Simulation summary

[HSE06] 2H-MoS2 [P63/mmc], interstitial Cu (remark: a lower state may be missing; this method missed its lab check on levels): zero phonon line (hole capture at charge 0) = 1.25 eV, relaxation energy (hole capture at charge 0) = 0.05 eV, emission peak if radiative (hole capture at charge 0) = 1.20 eV, emission width at 300 K (hole capture at charge 0) = 0.12 eV
[r2SCAN with HSE06 band edges] wurtzite AlN [P63mc], interstitial Si (remark: a lower state may be missing; the guest may have taken a host atom's site; an unsure finite-size correction): zero phonon line (electron capture at charge +4) = 3.02 eV, relaxation energy (electron capture at charge +4) = 1.56 eV, emission width at 300 K (electron capture at charge +4) = 0.69 eV
[HSE06] rhombohedral ZnInGaO4 (IGZO) [R3m, rhombohedral], iron at an interstitial site (remark: a lower state may be missing; the guest may have taken a host atom's site; this method missed its lab check on levels): zero phonon line (hole capture at charge +2) = 1.94 eV, relaxation energy (hole capture at charge +2) = 1.68 eV
[r2SCAN with HSE06 band edges] rhombohedral ordered PbZr0.5Ti0.5O3 [R3m, rhombohedral], zinc-for-lead substitution, on the 3a site with 9 O neighbours at a mean 2.77 Å (remark: may be too deep; the carriers may be the host's own; a charge may not be stable): zero phonon line (hole capture at charge -2) = 3.00 eV, relaxation energy (hole capture at charge -2) = 1.27 eV, mean phonon energy (hole capture at charge -2) = 31 meV, lower bound on the Huang Rhys factor (hole capture at charge -2) = 41.6, classical barrier to nonradiative capture (hole capture at charge -2) = 0.59 eV, emission width at 300 K (hole capture at charge -2) = 0.64 eV
[HSE06] 2H-tungsten(IV) selenide [P63/mmc, hexagonal], magnesium-for-tungsten substitution: zero phonon line (hole capture at charge -2) = 1.12 eV, relaxation energy (hole capture at charge -2) = 0.03 eV, emission peak if radiative (hole capture at charge -2) = 1.09 eV, emission width at 300 K (hole capture at charge -2) = 0.09 eV
[r2SCAN+rVV10 with HSE06 band edges + a polaron self-interaction correction] h-boron nitride, zinc-for-boron substitution (remark: this method missed its lab check on levels): zero phonon line (electron capture at charge 0) = 2.97 eV, relaxation energy (electron capture at charge 0) = 0.49 eV, mean phonon energy (electron capture at charge 0) = 120 meV, classical barrier to nonradiative capture (electron capture at charge 0) = 3.15 eV, emission width at 300 K (electron capture at charge 0) = 0.58 eV
[r2SCAN with HSE06 band edges] orthorhombic tritantalum pentanitride, ruthenium at an interstitial site (remark: a lower state may be missing): zero phonon line (hole capture at charge +1) = 1.27 eV, relaxation energy (hole capture at charge +1) = 0.75 eV, emission width at 300 K (hole capture at charge +1) = 0.51 eV
[r2SCAN with HSE06 band edges + a polaron self-interaction correction] monoclinic zirconium oxide, hydrogen-for-oxygen substitution, on the 4e site with 3 Zr + 1 O neighbours at a mean 2.21 Å (remark: a charge may not be stable; this method missed its lab check on levels): zero phonon line (hole capture at charge 0) = 4.62 eV, relaxation energy (hole capture at charge 0) = 0.76 eV, mean phonon energy (hole capture at charge 0) = 72 meV, lower bound on the Huang Rhys factor (hole capture at charge 0) = 10.5, classical barrier to nonradiative capture (hole capture at charge 0) = 4.87 eV, emission width at 300 K (hole capture at charge 0) = 0.59 eV